HSE06 predicts that CuCd2GaSe4 (I-4, no. 82) has a calculated band gap of 1.2 eV.
BEEF-vdW predicts that PbSe2 (Pa-3, no. 205) has a calculated minimum vertical band gap of 0.752 eV.
DD-RSH-CAM gives CaMg2As2O8 (P-3, no. 147) (lattice parameters set to CaMg2P2O8 values) a calculated minimum vertical band gap of 8.847 eV.
mBEEF gives ZnAlInTiO6 (R3, no. 146) an average volume per atom of 11 Å3/atom.
r2SCAN+rVV10 gives Ga3AlPBiAs2 (Pm) (remark: doubtful: it includes the strain energy of another functional's geometry) a mixing enthalpy with respect to Pmm2 Ga3AlPAs3 and Pmm2 Ga3AlPBi3 of 36.44 meV atom⁻¹.
HSE12s gives Pt2CuGa (P4/mmm) an average volume per atom of 14 Å3/atom.
HSE06 gives WMoRuCu (Pmm2, no. 25) (remark: without LO-TO splitting) an ω_max(Γ) of 258 cm-1.
HSE06 predicts that Nb4GePN2 (P-6m2, no. 187) has a lowest zone-centre optic mode frequency (negative when imaginary) of 108.5 cm-1.
PBEsol gives CsBeBrCl2 (Cc, no. 9) (-2.4% axial strain in the [100] direction) a lowest zone-centre optic mode frequency (negative when imaginary) of 31.22 cm-1, an average high-frequency dielectric constant of 2.722 and a polarization-averaged long-wavelength refractive index of 1.650.
PET-MAD-S 1.6 (machine-learned potential) gives Lu2HfC2 (Immm) a highest Gamma-point phonon wavenumber of the calculated cell of 560.3 cm-1.
r2SCAN predicts that Cu2GaAlO4 (P-6m2, no. 187) (remark: doubtful) has a lattice thermal conductivity perpendicular to the c axis at 300 K of 28.08 W/(m·K).
HISS predicts that VSbO5 (C2/c, no. 15) (remark: doubtful: the cell is unstable against strain in DFT) has a bulk modulus B_0 of 99 GPa.
r2SCAN gives Mg5CdZn4Sn2 (I4/mmm) (+1.6% biaxial strain in the (001) plane) a lattice constant a of 4.496 Å, a c of 23.54 Å, a calculated density of 5.114 g/cm³, an average nearest-neighbor distance of 2.903 Å, a shortest Mg–neighbor distance in the first coordination shell of 2.836 Å and a longest Mg bond length in the first coordination shell of 3.255 Å.
PET-MAD-S 1.6 (machine-learned potential) predicts that FeB2 (P63/mmc, no. 194) (remark: without LO-TO splitting) has an ω_max(Γ) of 753 cm-1.
r2SCAN predicts that full-Heusler Co2FeAl has a lowest zone-centre optic mode frequency (negative when imaginary) of 255.4 cm-1.
HSE06+BSE predicts that Ca2AlTaO6 (R-3) has a binding energy of the lowest Q = 0 exciton of 1.251 eV, an optical gap (lowest bright exciton) of 4.991 eV and a BSE refractive index at 589 nm of 2.071.